Calculated properties

G0W0@ωB97X-D3(BJ)//ωB97X-D3(BJ) gives gaseous VI2 (name: vanadium diiodide) (remark: not checked against measurements) a vertical ionization energy from occupied level 7 (counted from the HOMO, degenerate levels as one) of 11.7 eV, a vertical ionization energy from occupied level 8 (counted from the HOMO, degenerate levels as one) of 12.3 eV and a vertical ionization energy from occupied level 9 (counted from the HOMO, degenerate levels as one) of 20.8 eV.
G0W0@ωB97X-D3(BJ)//ωB97X-D3(BJ) predicts that gaseous SnMe2(NH2) (name: amidodimethyltin) (remark: not checked against measurements) has a vertical ionization energy from occupied level 7 (counted from the HOMO, degenerate levels as one) of 11.7 eV, a vertical ionization energy from occupied level 8 (counted from the HOMO, degenerate levels as one) of 14.0 eV, a vertical ionization energy from occupied level 9 (counted from the HOMO, degenerate levels as one) of 14.2 eV, a vertical ionization energy from occupied level 10 (counted from the HOMO, degenerate levels as one) of 15.0 eV, a vertical ionization energy from occupied level 11 (counted from the HOMO, degenerate levels as one) of 15.4 eV and a vertical ionization energy from occupied level 12 (counted from the HOMO, degenerate levels as one) of 15.8 eV.
G0W0@ωB97X-D3(BJ)//ωB97X-D3(BJ) gives gaseous PCl2(NHtBu) (name: (tert-butylamino)dichlorophosphine) a vertical ionization energy from occupied level 7 (counted from the HOMO, degenerate levels as one) of 12.7 eV, a vertical ionization energy from occupied level 8 (counted from the HOMO, degenerate levels as one) of 13.1 eV, a vertical ionization energy from occupied level 9 (counted from the HOMO, degenerate levels as one) of 13.6 eV, a vertical ionization energy from occupied level 10 (counted from the HOMO, degenerate levels as one) of 14.1 eV, a vertical ionization energy from occupied level 11 (counted from the HOMO, degenerate levels as one) of 14.2 eV and a vertical ionization energy from occupied level 12 (counted from the HOMO, degenerate levels as one) of 14.5 eV.
G0W0@ωB97X-D3(BJ)//ωB97X-D3(BJ) predicts that gaseous CoH(CO)3 (name: tricarbonylhydridocobalt) (remark: not checked against measurements) has a vertical ionization energy from occupied level 7 (counted from the HOMO, degenerate levels as one) of 15.2 eV, a vertical ionization energy from occupied level 8 (counted from the HOMO, degenerate levels as one) of 16.4 eV, a vertical ionization energy from occupied level 9 (counted from the HOMO, degenerate levels as one) of 17.0 eV, a vertical ionization energy from occupied level 10 (counted from the HOMO, degenerate levels as one) of 19.3 eV, a vertical ionization energy from occupied level 11 (counted from the HOMO, degenerate levels as one) of 19.7 eV and a vertical ionization energy from occupied level 12 (counted from the HOMO, degenerate levels as one) of 35.2 eV.
G0W0@ωB97X-D3(BJ)//ωB97X-D3(BJ) predicts that gaseous Al(NEtMe)2 (name: bis(ethylmethylamido)aluminium) (remark: not checked against measurements) has a vertical ionization energy from occupied level 7 (counted from the HOMO, degenerate levels as one) of 13.0 eV, a vertical ionization energy from occupied level 8 (counted from the HOMO, degenerate levels as one) of 13.8 eV, a vertical ionization energy from occupied level 9 (counted from the HOMO, degenerate levels as one) of 13.9 eV, a vertical ionization energy from occupied level 10 (counted from the HOMO, degenerate levels as one) of 14.2 eV, a vertical ionization energy from occupied level 11 (counted from the HOMO, degenerate levels as one) of 14.7 eV and a vertical ionization energy from occupied level 12 (counted from the HOMO, degenerate levels as one) of 15.5 eV.
G0W0@ωB97X-D3(BJ)//ωB97X-D3(BJ) gives gaseous Y(EtCp) (name: (ethylcyclopentadienyl)yttrium) (remark: not checked against measurements; a ground state's spin is unsure) a vertical ionization energy from occupied level 7 (counted from the HOMO, degenerate levels as one) of 13.4 eV, a vertical ionization energy from occupied level 8 (counted from the HOMO, degenerate levels as one) of 13.7 eV, a vertical ionization energy from occupied level 9 (counted from the HOMO, degenerate levels as one) of 13.8 eV, a vertical ionization energy from occupied level 10 (counted from the HOMO, degenerate levels as one) of 14.7 eV, a vertical ionization energy from occupied level 11 (counted from the HOMO, degenerate levels as one) of 15.5 eV and a vertical ionization energy from occupied level 12 (counted from the HOMO, degenerate levels as one) of 16.9 eV.
G0W0@ωB97X-D3(BJ)//ωB97X-D3(BJ) gives gaseous MoO2(NMe2)2 (name: bis(dimethylamido)dioxomolybdenum) (remark: not checked against measurements) a vertical ionization energy from occupied level 7 (counted from the HOMO, degenerate levels as one) of 12.5 eV, a vertical ionization energy from occupied level 8 (counted from the HOMO, degenerate levels as one) of 13.1 eV, a vertical ionization energy from occupied level 9 (counted from the HOMO, degenerate levels as one) of 13.2 eV, a vertical ionization energy from occupied level 10 (counted from the HOMO, degenerate levels as one) of 13.5 eV, a vertical ionization energy from occupied level 11 (counted from the HOMO, degenerate levels as one) of 13.5 eV and a vertical ionization energy from occupied level 12 (counted from the HOMO, degenerate levels as one) of 13.8 eV.
G0W0@ωB97X-D3(BJ)//ωB97X-D3(BJ) predicts that gaseous Co(NH2) (name: amidocobalt) (remark: not checked against measurements; spin-contaminated) has a vertical ionization energy from occupied level 7 (counted from the HOMO, degenerate levels as one) of 9.7 eV, a vertical ionization energy from occupied level 8 (counted from the HOMO, degenerate levels as one) of 10.0 eV, a vertical ionization energy from occupied level 9 (counted from the HOMO, degenerate levels as one) of 10.8 eV, a vertical ionization energy from occupied level 10 (counted from the HOMO, degenerate levels as one) of 11.2 eV, a vertical ionization energy from occupied level 11 (counted from the HOMO, degenerate levels as one) of 12.2 eV and a vertical ionization energy from occupied level 12 (counted from the HOMO, degenerate levels as one) of 12.7 eV.
G0W0@ωB97X-D3(BJ)//ωB97X-D3(BJ) predicts that gaseous RhClBr (name: bromochlororhodium) (remark: not checked against measurements) has a vertical ionization energy from occupied level 7 (counted from the HOMO, degenerate levels as one) of 12.1 eV, a vertical ionization energy from occupied level 8 (counted from the HOMO, degenerate levels as one) of 12.2 eV, a vertical ionization energy from occupied level 9 (counted from the HOMO, degenerate levels as one) of 14.0 eV, a vertical ionization energy from occupied level 10 (counted from the HOMO, degenerate levels as one) of 14.0 eV, a vertical ionization energy from occupied level 11 (counted from the HOMO, degenerate levels as one) of 15.1 eV and a vertical ionization energy from occupied level 12 (counted from the HOMO, degenerate levels as one) of 24.0 eV.
G0W0@ωB97X-D3(BJ)//ωB97X-D3(BJ) gives gaseous MoO2Cl(NMe2) (name: chloro(dimethylamido)dioxomolybdenum) (remark: not checked against measurements) a vertical ionization energy from occupied level 7 (counted from the HOMO, degenerate levels as one) of 13.7 eV, a vertical ionization energy from occupied level 8 (counted from the HOMO, degenerate levels as one) of 14.0 eV, a vertical ionization energy from occupied level 9 (counted from the HOMO, degenerate levels as one) of 14.2 eV, a vertical ionization energy from occupied level 10 (counted from the HOMO, degenerate levels as one) of 14.5 eV, a vertical ionization energy from occupied level 11 (counted from the HOMO, degenerate levels as one) of 14.7 eV and a vertical ionization energy from occupied level 12 (counted from the HOMO, degenerate levels as one) of 16.5 eV.
G0W0@ωB97X-D3(BJ)//ωB97X-D3(BJ) predicts that gaseous AsClBr (name: bromochloroarsenic) (remark: not checked against measurements) has a vertical ionization energy from occupied level 7 (counted from the HOMO, degenerate levels as one) of 13.1 eV, a vertical ionization energy from occupied level 8 (counted from the HOMO, degenerate levels as one) of 13.9 eV, a vertical ionization energy from occupied level 9 (counted from the HOMO, degenerate levels as one) of 18.7 eV, a vertical ionization energy from occupied level 10 (counted from the HOMO, degenerate levels as one) of 19.6 eV, a vertical ionization energy from occupied level 11 (counted from the HOMO, degenerate levels as one) of 24.6 eV and a vertical ionization energy from occupied level 12 (counted from the HOMO, degenerate levels as one) of 25.9 eV.
G0W0@ωB97X-D3(BJ)//ωB97X-D3(BJ) predicts that gaseous Ru(C2H4)(CO)2 (name: dicarbonyl(ethylene)ruthenium) (remark: not checked against measurements) has a vertical ionization energy from occupied level 7 (counted from the HOMO, degenerate levels as one) of 15.1 eV, a vertical ionization energy from occupied level 8 (counted from the HOMO, degenerate levels as one) of 15.4 eV, a vertical ionization energy from occupied level 9 (counted from the HOMO, degenerate levels as one) of 15.8 eV, a vertical ionization energy from occupied level 10 (counted from the HOMO, degenerate levels as one) of 16.1 eV, a vertical ionization energy from occupied level 11 (counted from the HOMO, degenerate levels as one) of 18.5 eV and a vertical ionization energy from occupied level 12 (counted from the HOMO, degenerate levels as one) of 19.5 eV.
G0W0@ωB97X-D3(BJ)//ωB97X-D3(BJ) gives gaseous Rh(NMe2)3 (name: tris(dimethylamido)rhodium) (remark: not checked against measurements) a vertical ionization energy from occupied level 7 (counted from the HOMO, degenerate levels as one) of 12.9 eV, a vertical ionization energy from occupied level 8 (counted from the HOMO, degenerate levels as one) of 13.5 eV, a vertical ionization energy from occupied level 9 (counted from the HOMO, degenerate levels as one) of 14.8 eV, a vertical ionization energy from occupied level 10 (counted from the HOMO, degenerate levels as one) of 15.1 eV, a vertical ionization energy from occupied level 11 (counted from the HOMO, degenerate levels as one) of 15.4 eV and a vertical ionization energy from occupied level 12 (counted from the HOMO, degenerate levels as one) of 15.7 eV.
G0W0@ωB97X-D3(BJ)//ωB97X-D3(BJ) predicts that gaseous WBr5 (name: tungsten pentabromide) (remark: not checked against measurements) has a vertical ionization energy from occupied level 7 (counted from the HOMO, degenerate levels as one) of 12.2 eV, a vertical ionization energy from occupied level 8 (counted from the HOMO, degenerate levels as one) of 12.7 eV, a vertical ionization energy from occupied level 9 (counted from the HOMO, degenerate levels as one) of 13.1 eV, a vertical ionization energy from occupied level 10 (counted from the HOMO, degenerate levels as one) of 13.2 eV, a vertical ionization energy from occupied level 11 (counted from the HOMO, degenerate levels as one) of 13.5 eV and a vertical ionization energy from occupied level 12 (counted from the HOMO, degenerate levels as one) of 14.2 eV.
G0W0@ωB97X-D3(BJ)//ωB97X-D3(BJ) predicts that gaseous Zr(NH2)4 (name: tetraamidozirconium) (remark: not checked against measurements) has a vertical ionization energy from occupied level 7 (counted from the HOMO, degenerate levels as one) of 25.2 eV and a vertical ionization energy from occupied level 8 (counted from the HOMO, degenerate levels as one) of 36.3 eV.
G0W0@ωB97X-D3(BJ)//ωB97X-D3(BJ) predicts that gaseous Ru(PhEt)(dmbd) (name: (2,3-dimethylbutadiene)(ethylbenzene)ruthenium) (remark: not checked against measurements) has a vertical ionization energy from occupied level 7 (counted from the HOMO, degenerate levels as one) of 10.4 eV, a vertical ionization energy from occupied level 8 (counted from the HOMO, degenerate levels as one) of 11.8 eV, a vertical ionization energy from occupied level 9 (counted from the HOMO, degenerate levels as one) of 12.1 eV, a vertical ionization energy from occupied level 10 (counted from the HOMO, degenerate levels as one) of 12.2 eV, a vertical ionization energy from occupied level 11 (counted from the HOMO, degenerate levels as one) of 12.7 eV and a vertical ionization energy from occupied level 12 (counted from the HOMO, degenerate levels as one) of 13.0 eV.
G0W0@ωB97X-D3(BJ)//ωB97X-D3(BJ) gives gaseous Ni(PF3)3 (name: tris(trifluorophosphine)nickel) (remark: not checked against measurements) a vertical ionization energy from occupied level 7 (counted from the HOMO, degenerate levels as one) of 16.5 eV, a vertical ionization energy from occupied level 8 (counted from the HOMO, degenerate levels as one) of 17.6 eV, a vertical ionization energy from occupied level 9 (counted from the HOMO, degenerate levels as one) of 18.7 eV, a vertical ionization energy from occupied level 10 (counted from the HOMO, degenerate levels as one) of 19.0 eV, a vertical ionization energy from occupied level 11 (counted from the HOMO, degenerate levels as one) of 19.6 eV and a vertical ionization energy from occupied level 12 (counted from the HOMO, degenerate levels as one) of 22.7 eV.
G0W0@ωB97X-D3(BJ)//ωB97X-D3(BJ) predicts that gaseous CuCp(CO) (name: carbonyl(cyclopentadienyl)copper) (remark: not checked against measurements) has a vertical ionization energy from occupied level 7 (counted from the HOMO, degenerate levels as one) of 13.6 eV, a vertical ionization energy from occupied level 8 (counted from the HOMO, degenerate levels as one) of 16.3 eV, a vertical ionization energy from occupied level 9 (counted from the HOMO, degenerate levels as one) of 16.7 eV, a vertical ionization energy from occupied level 10 (counted from the HOMO, degenerate levels as one) of 17.3 eV, a vertical ionization energy from occupied level 11 (counted from the HOMO, degenerate levels as one) of 17.7 eV and a vertical ionization energy from occupied level 12 (counted from the HOMO, degenerate levels as one) of 19.7 eV.
G0W0@ωB97X-D3(BJ)//ωB97X-D3(BJ) predicts that gaseous Zn(OtBu) (name: (tert-butoxo)zinc) (remark: not checked against measurements) has a vertical ionization energy from occupied level 7 (counted from the HOMO, degenerate levels as one) of 13.0 eV, a vertical ionization energy from occupied level 8 (counted from the HOMO, degenerate levels as one) of 13.9 eV, a vertical ionization energy from occupied level 9 (counted from the HOMO, degenerate levels as one) of 15.2 eV, a vertical ionization energy from occupied level 10 (counted from the HOMO, degenerate levels as one) of 15.2 eV, a vertical ionization energy from occupied level 11 (counted from the HOMO, degenerate levels as one) of 15.3 eV and a vertical ionization energy from occupied level 12 (counted from the HOMO, degenerate levels as one) of 15.3 eV.
G0W0@ωB97X-D3(BJ)//ωB97X-D3(BJ) predicts that gaseous HfCl3(StBu) (name: (tert-butanethiolato)trichlorohafnium) (remark: not checked against measurements) has a vertical ionization energy from occupied level 7 (counted from the HOMO, degenerate levels as one) of 12.6 eV, a vertical ionization energy from occupied level 8 (counted from the HOMO, degenerate levels as one) of 12.7 eV, a vertical ionization energy from occupied level 9 (counted from the HOMO, degenerate levels as one) of 13.1 eV, a vertical ionization energy from occupied level 10 (counted from the HOMO, degenerate levels as one) of 13.7 eV, a vertical ionization energy from occupied level 11 (counted from the HOMO, degenerate levels as one) of 13.7 eV and a vertical ionization energy from occupied level 12 (counted from the HOMO, degenerate levels as one) of 14.5 eV.
G0W0@ωB97X-D3(BJ)//ωB97X-D3(BJ) predicts that gaseous ZrI3 (name: zirconium triiodide) (remark: not checked against measurements) has a vertical ionization energy from occupied level 7 (counted from the HOMO, degenerate levels as one) of 37.5 eV and a vertical ionization energy from occupied level 8 (counted from the HOMO, degenerate levels as one) of 38.2 eV.
G0W0@ωB97X-D3(BJ)//ωB97X-D3(BJ) predicts that gaseous Ag(PF3) (name: (trifluorophosphine)silver) (remark: not checked against measurements) has a vertical ionization energy from occupied level 7 (counted from the HOMO, degenerate levels as one) of 16.3 eV, a vertical ionization energy from occupied level 8 (counted from the HOMO, degenerate levels as one) of 17.5 eV, a vertical ionization energy from occupied level 9 (counted from the HOMO, degenerate levels as one) of 18.6 eV, a vertical ionization energy from occupied level 10 (counted from the HOMO, degenerate levels as one) of 19.4 eV, a vertical ionization energy from occupied level 11 (counted from the HOMO, degenerate levels as one) of 22.6 eV and a vertical ionization energy from occupied level 12 (counted from the HOMO, degenerate levels as one) of 38.3 eV.
G0W0@ωB97X-D3(BJ)//ωB97X-D3(BJ) gives gaseous MoOClBr (name: bromochlorooxomolybdenum) (remark: not checked against measurements) a vertical ionization energy from occupied level 7 (counted from the HOMO, degenerate levels as one) of 12.9 eV, a vertical ionization energy from occupied level 8 (counted from the HOMO, degenerate levels as one) of 13.4 eV, a vertical ionization energy from occupied level 9 (counted from the HOMO, degenerate levels as one) of 13.7 eV, a vertical ionization energy from occupied level 10 (counted from the HOMO, degenerate levels as one) of 14.5 eV, a vertical ionization energy from occupied level 11 (counted from the HOMO, degenerate levels as one) of 14.8 eV and a vertical ionization energy from occupied level 12 (counted from the HOMO, degenerate levels as one) of 14.9 eV.
G0W0@ωB97X-D3(BJ)//ωB97X-D3(BJ) gives gaseous RhCp(CO)(PF3) (name: carbonyl(cyclopentadienyl)(trifluorophosphine)rhodium) (remark: not checked against measurements) a vertical ionization energy from occupied level 7 (counted from the HOMO, degenerate levels as one) of 12.9 eV, a vertical ionization energy from occupied level 8 (counted from the HOMO, degenerate levels as one) of 13.7 eV, a vertical ionization energy from occupied level 9 (counted from the HOMO, degenerate levels as one) of 14.3 eV, a vertical ionization energy from occupied level 10 (counted from the HOMO, degenerate levels as one) of 14.5 eV, a vertical ionization energy from occupied level 11 (counted from the HOMO, degenerate levels as one) of 15.5 eV and a vertical ionization energy from occupied level 12 (counted from the HOMO, degenerate levels as one) of 15.6 eV.